Computed values

Within HSE06 hybrid DFT, the carbon–hydrogen complex (C<sub>Si</sub>–H<sub>i</sub>) in low quartz (SiO<sub>2</sub>) (ground-state configuration in each charge state) (remark: not checked against measurements) is found to have a change in formation energy at a hydrostatic volume change of -1.5% (charge -1, Fermi level at the valence band top) of -8 meV, a change in formation energy at a hydrostatic volume change of +1.5% (charge -1, Fermi level at the valence band top) of 8 meV, a change in formation energy at -2% biaxial strain in the (001) plane (charge -1, Fermi level at the valence band top) of -55 meV, a change in formation energy at +2% biaxial strain in the (001) plane (charge -1, Fermi level at the valence band top) of 34 meV, a change in formation energy at -1% strain under uniaxial stress along [100] in the most favourable orientation (charge -1, Fermi level at the valence band top) of -42 meV and a change in formation energy at +1% strain under uniaxial stress along [100] in the most favourable orientation (charge -1, Fermi level at the valence band top) of -34 meV. The arsenic–vacancy complex (AsN–VN) in hexagonal GaN (ground-state configuration in each charge state) was studied in HSE06 hybrid DFT (remark: not checked against measurements), where its change in formation energy at a hydrostatic volume change of -1.5% (charge +1, Fermi level at the valence band top) equals 300 meV, its change in formation energy at a hydrostatic volume change of +1.5% (charge +1, Fermi level at the valence band top) equals -305 meV, its change in formation energy at -2% biaxial strain in the (001) plane (charge +1, Fermi level at the valence band top) equals 537 meV, its change in formation energy at +2% biaxial strain in the (001) plane (charge +1, Fermi level at the valence band top) equals -466 meV, its change in formation energy at -1% strain under uniaxial stress along [100] in the most favourable orientation (charge +1, Fermi level at the valence band top) equals 92 meV and its change in formation energy at +1% strain under uniaxial stress along [100] in the most favourable orientation (charge +1, Fermi level at the valence band top) equals -102 meV. Interstitial P in zinc-blende InP in F-43m (in its lowest form at each charge) was studied in HSE06 hybrid DFT, where its change in formation energy at a hydrostatic volume change of -1.5% (charge -1, Fermi level at the valence band top) equals 150 meV, its change in formation energy at -2% biaxial strain in the (001) plane in the most favourable orientation (charge -1, Fermi level at the valence band top) equals -67 meV, its change in formation energy at +2% biaxial strain in the (001) plane in the most favourable orientation (charge -1, Fermi level at the valence band top) equals -463 meV, its change in formation energy at -1% strain under uniaxial stress along [110] in the most favourable orientation (charge -1, Fermi level at the valence band top) equals -46 meV and its change in formation energy at +1% strain under uniaxial stress along [110] in the most favourable orientation (charge -1, Fermi level at the valence band top) equals -114 meV. Within HSE06 hybrid DFT, the carbon–hydrogen complex (C<sub>N</sub>–H<sub>i</sub>) in wurtzite AlN in P6<sub>3</sub>mc (ground-state configuration in each charge state) (remark: the pair may not be bound; not checked against measurements) is found to have a change in formation energy at a hydrostatic volume change of -1.5% (charge -2, Fermi level at the valence band top) of 172 meV, a change in formation energy at a hydrostatic volume change of +1.5% (charge -2, Fermi level at the valence band top) of -173 meV, a change in formation energy at -2% biaxial strain in the (001) plane (charge -2, Fermi level at the valence band top) of 608 meV, a change in formation energy at +2% biaxial strain in the (001) plane (charge -2, Fermi level at the valence band top) of -665 meV, a change in formation energy at -1% strain under uniaxial stress along [100] in the most favourable orientation (charge -2, Fermi level at the valence band top) of 117 meV and a change in formation energy at +1% strain under uniaxial stress along [100] in the most favourable orientation (charge -2, Fermi level at the valence band top) of -122 meV.